Computed values

## Si-O bond breaking by NH2O⁻(aq) in SiO2 modeled as a SiF3-OSi(OH)3 cluster, 3 additional explicit H₂O, etchant at 1 mol L⁻¹, associative reaction path
PBE0-D3(BJ)/SMD//B3LYP-D4 results
remark: this method missed its lab check; in ωB97M-V/SMD it lies below a neighboring minimum, so is no barrier from that side
relative free energy of TS2 at 25 °C (Si-O bond formation, separated reactants taken as zero): -55.1 kJ mol⁻¹
TS3 free energy referenced to the free reactants (H transfer, 25 °C): -60.5 kJ mol⁻¹

## aqueous oxidation of the Si-Si bond of SiF-Si at a corner of a ten-atom cage cut from silicon and capped with H, as on a (111) face (a cluster model of silicon) by HO2⁻, 3 additional explicit water molecules, 1 M etchant, stepwise oxidation
ωB97M-V/SMD//B3LYP-D4 results
remark: this method missed its lab check; no saddle was found, so a constrained structure stands in for it
ΔG‡ of TS2 (Si–Si scission, 25 °C) measured from the separated reactants: 10.8 kJ mol⁻¹

## the aqueous cleavage of the Si-Si bond of SiH3-SiH3 (a cluster model of silicon) by F⁻, 3 further explicit waters, etchant at 1 mol/L, associative path
DLPNO-CCSD(T)/CBS//B3LYP-D4 plus ωB97M-V/SMD solvation results
remark: this method missed its lab check; no saddle was found, so a constrained structure stands in for it; in ωB97M-V/SMD it lies below a neighboring minimum, so is no barrier from that side
ΔG‡ of TS2 (Si–Si scission, 25 °C) measured from the separated reactants: 87.8 kJ mol⁻¹

## the aqueous cleavage of the Ge-O bond of GeCl3-OGeH3 (a cluster model of GeO2) by HF with H3O⁺, 3 further explicit waters, etchant at 1 mol/L, its parts already together, associative path
LC-ωPBE-D3(BJ)/SMD//B3LYP-D4 results
remark: this method missed its lab check; in ωB97M-V/SMD it lies below a neighboring minimum, so is no barrier from that side
G_rel of the 2nd TS (H transfer, 25 °C, reference: reactants at infinite separation): 39.9 kJ mol⁻¹

## hydrolytic cleavage of the Si-Si bond of SiH2F-SiH3 in liquid water (cluster model for Si), +3 explicit H2O, pure H2O, associative
ωB97M-V/SMD//B3LYP-D4 results
remark: this method missed its lab check; the vibrations don't confirm a saddle
ΔG‡ of TS2 (Si–Si scission, 25 °C) measured from the separated reactants: 91.8 kJ mol⁻¹

## the aqueous cleavage of the Hf-O bond of Hf(OH)2F-OHf(OH)3 (a cluster model of HfO2) by H2O2 (keeping its O-O bond), 3 further explicit waters, etchant at 1 mol/L, a path on which the metal first binds the new group
PBE0-D3(BJ)/SMD//B3LYP-D4 results
remark: this method missed its lab check; in ωB97M-V/SMD it lies below a neighboring minimum, so is no barrier from that side; includes the metal's uptake of water; the metal may hold too few waters; forms with a further bridge, which can be much lower, were left out
G_rel of the 2nd TS (H transfer, 25 °C, reference: reactants at infinite separation): -65.0 kJ mol⁻¹
Gibbs energy of the fourth transition state relative to the separated reactants (Hf-O forms and H transfer, 25 °C): -51.1 kJ/mol

## aqueous-phase hydrolysis of the Si-Ge linkage by water in the SiH(GeH3)(OH)-GeH3 cluster representing SiGe, +3 explicit H2O, pure H2O, direct, no adduct
DLPNO-CCSD(T)/CBS//B3LYP-D4 plus ωB97M-V/SMD solvation results
remark: this method missed its lab check; in ωB97M-V/SMD it lies below a neighboring minimum, so is no barrier from that side
G_rel of the 2nd TS (H transfer, 25 °C, reference: reactants at infinite separation): 69.4 kJ mol⁻¹

## the aqueous cleavage of the Si-N bond of Si(OSiH3)2(OH)-NHSiH3 (a cluster model of silicon oxynitride) by water (helped by H3PO4), 3 further explicit waters, etchant at 1 mol/L, associative path
ωB97M-V/SMD//B3LYP-D4 results
remark: this method missed its lab check; in ωB97M-V/SMD it lies below a neighboring minimum, so is no barrier from that side
G_rel of the 2nd TS (H transfer, 25 °C, reference: reactants at infinite separation): 35.9 kJ mol⁻¹
ΔG‡ for Si-N bond cleavage via TS3 measured from the separated reactants at 25 °C: 29.3 kJ mol⁻¹

## wet-etch step in which water, with the help of H3PO4(aq), cleaves the Si-O bond of SiF3-OB(OH)2 (model cluster for borosilicate glass), 3 additional explicit H₂O, etchant at 1 mol L⁻¹, associative reaction path
LC-ωPBE-D3(BJ)/SMD//B3LYP-D4 results
remark: this method missed its lab check; in ωB97M-V/SMD it lies below a neighboring minimum, so is no barrier from that side
G_rel of the 2nd TS (H transfer, 25 °C, reference: reactants at infinite separation): 14.6 kJ mol⁻¹
TS3 free energy referenced to the free reactants (H transfer, 25 °C): 34.0 kJ mol⁻¹

## aqueous-phase hydrolysis of the Si-O linkage by water in the Si(OH)F2-OSiH3 cluster representing SiO2, +3 explicit H2O, pure H2O, associative
LC-ωPBE-D3(BJ)/SMD//B3LYP-D4 results
remark: this method missed its lab check; in ωB97M-V/SMD it lies below a neighboring minimum, so is no barrier from that side
G_rel of the 2nd TS (H transfer, 25 °C, reference: reactants at infinite separation): 24.2 kJ mol⁻¹

## Si–N bond cleavage in Si(NH2)3-NHSi(CH3)3 (a cluster model of SiCN) by H3PO4 in aqueous solution, 3 additional explicit H₂O, etchant at 1 mol L⁻¹, associative reaction path
LC-ωPBE-D3(BJ)/SMD//B3LYP-D4 results
remark: this method missed its lab check; in ωB97M-V/SMD it lies below a neighboring minimum, so is no barrier from that side
Gibbs free energy of TS2 (2 H transfers) relative to the separated reactants at 25 °C: -28.4 kJ mol⁻¹
TS3 free energy referenced to the free reactants (H transfer, 25 °C): -64.4 kJ mol⁻¹

## reaction in which HF in water splits the Si–N bond of SiF-NH at one vertex of a Si4(NH)6 cage mimicking silicon nitride (all other vertices bearing H), 3 additional explicit H₂O, etchant at 1 mol L⁻¹, associative reaction path
r2SCAN-D4/SMD//B3LYP-D4 results
remark: this method missed its lab check; in ωB97M-V/SMD it lies below a neighboring minimum, so is no barrier from that side
ΔG_TS2 relative to the free reactants (Si-N breaking, T = 25 °C): -49.7 kJ mol⁻¹

## HO2⁻ oxidation of the silicon–hydrogen bond of Si(OH)3-H in aqueous medium, 3 additional explicit water molecules, 1 M etchant, stepwise oxidation
ωB97M-V/C-PCM//B3LYP-D4 results
remark: this method missed its lab check; probably too high, as this functional overestimates saddles with a long O-O bond
Gibbs energy at 25 °C of the second activated complex (formation of H–O, scission of Si–H and O–O, transfer of hydrogen) taking the separated reactants as zero: 46.4 kJ mol⁻¹

## the aqueous cleavage of the Ge-H bond of GeH3-H by OH⁻, 3 further explicit waters, etchant at 1 mol/L, associative path
DLPNO-CCSD(T)/CBS//B3LYP-D4 plus ωB97M-V/SMD solvation results
remark: this method missed its lab check; no saddle was found, so a constrained structure stands in for it
ΔG_TS2 relative to the free reactants (Ge-H breaking, T = 25 °C): 128.8 kJ mol⁻¹

## the aqueous cleavage of the Ge-O bond of Ge(OH)3-OH by H2O2 (keeping its O-O bond), 3 further explicit waters, etchant at 1 mol/L, associative path
ωB97M-V/SMD//B3LYP-D4 results
remark: this method missed its lab check; in ωB97M-V/SMD it lies below a neighboring minimum, so is no barrier from that side
G_rel of the 2nd TS (H transfer, 25 °C, reference: reactants at infinite separation): 48.8 kJ mol⁻¹

## aqueous cleavage of the Si-O bond of Si(OH)2-O in the ring Si(OH)2O(SiH2O)4 (a cluster model of SiO2) by water, +3 explicit H2O, pure H2O, associative
r2SCAN-D4/SMD//B3LYP-D4 results
remark: this method missed its lab check; in ωB97M-V/SMD it lies below a neighboring minimum, so is no barrier from that side
Gibbs free energy of TS2 (2 H transfers) relative to the separated reactants at 25 °C: 62.6 kJ mol⁻¹
TS3 free energy referenced to the free reactants (H transfer, 25 °C): 63.0 kJ mol⁻¹
ΔG_TS4 relative to the sum of the isolated reactants (Si-O scission, T = 25 °C): 67.1 kJ mol⁻¹